DFT results

CdHgTe2 in I-42d, (110) slab, film thickness 9.2 Å | HISS | electron affinity χ 3.84 eV
Ni2Al5 in C2/c, (001) slab, film thickness 6.6 Å | hybrid DFT (HSE06) (remark: doubtful: it includes the strain energy of another functional's geometry) | E_surf 1.59 J/m²
cubic antiperovskite Ca3GeO, Cl_O, substituted fraction x = 1/8 | SCAN (remark: doubtful) | total spin magnetic moment of the cell 0.436 Bohr magnetons | largest single-site spin moment (m_max) 0.016 Bohr magnetons
BaCrSn2F8 in P-1, In_Sn, substituted fraction x = 1/6 | DFT (r2SCAN) | total spin magnetic moment of the cell 11 Bohr magnetons | largest single-site spin moment (m_max) 3.130 Bohr magnetons
Ta3V2CN4 in P-6m2, Ti substituting for Ta (site 1 of 2), 1 in 12 | HSEsol+SOC | near-Fermi-level density of states (DOS, window half-width ≈ 0.4 eV) 0.344 states/eV per atom
Bi2InO4F in C2/m, (010) slab, film thickness 6.8 Å | hybrid DFT (HSE06) | electron affinity χ 3.39 eV
HfZrAg in I4mm, (110) slab, film thickness 6.8 Å | DFT-PBEsol | electron work function 3.81 eV
KBa3Nb4O12 in P4/mmm, N substituting for O (site 3 of 3), 1 in 24 | DFT (r2SCAN) | lattice parameter along the a axis 5.768 angstrom | unit-cell edge length c 8.149 angstrom | ⟨dNN⟩ (dopant site, 2-fold coordination) 1.970 angstrom | change in average atomic volume 0.133 %
Ge3Si3C8 in R3m | GFN1-xTB (tight binding) | elastic stiffness c33 446.5 GPa | elastic stiffness c44 112.5 GPa | Voigt-Reuss-Hill Poisson ratio ν_VRH 0.288 | theoretical Vickers hardness (Hv, empirical model) 15.84 GPa
SrAg6Zn6 in C2/m, V_Zn[0] (site 1 of 2), supercell size: 26 atoms, reference: pure elements | hybrid DFT (HSE06) (remark: doubtful: it includes the strain energy of another functional's geometry) | defect formation enthalpy ΔHf 0.84 eV
magnesium germanide in P31m, H_i[0], periodic cell with 27 atoms | hybrid DFT (HSE06) | near-Fermi-level density of states (DOS, window half-width ≈ 0.4 eV) 0.148 states/eV per atom
BaCo2N2, (101) thin film, about 8 Å thick, orientation given in the ordered crystal's axes, with copper in place of the outermost cobalt | HISS | magnetic moment per atom 0.40 μB/atom